DFT results

We ran r2SCAN meta-GGA on NiCu3Ga intermetallic (space group Cmcm) and found that its permittivity at 633 nm (ε1) is -9.3 and its permittivity at 633 nm (ε2) is 18.
When TbRu2Ge2 (space group I4/mmm) is calculated with r2SCAN meta-GGA, the permittivity at 633 nm (ε1) is 5.1 and the permittivity at 633 nm (ε2) is 16.
When LaCu2As2 (space group P4/nmm) is calculated with r2SCAN meta-GGA, the permittivity at 633 nm (ε1) is 9.3 and the permittivity at 633 nm (ε2) is 22.
When LaYPdZn intermetallic (space group Amm2) is calculated with r2SCAN meta-GGA, the permittivity at 633 nm (ε1) is -7.0 and the permittivity at 633 nm (ε2) is 11.
When Sr3Pt7Al2 intermetallic (space group R-3m) is calculated with r2SCAN meta-GGA, the permittivity at 633 nm (ε1) is -4.4 and the permittivity at 633 nm (ε2) is 17.
We ran r2SCAN meta-GGA on Sc3Ni4Sn2 (space group P-3m1) and found that its permittivity at 633 nm (ε1) is 3.1 and its permittivity at 633 nm (ε2) is 16.
We ran r²SCAN+rVV10 on lanthanum bismuth antimonide (LaBiSb) (space group Cmce) and found that its permittivity at 633 nm (ε1) is 2.0 and its permittivity at 633 nm (ε2) is 12.
We ran r2SCAN meta-GGA on Nb3W13 (space group Amm2) and found that its permittivity at 633 nm (ε1) is -1.4 and its permittivity at 633 nm (ε2) is 26.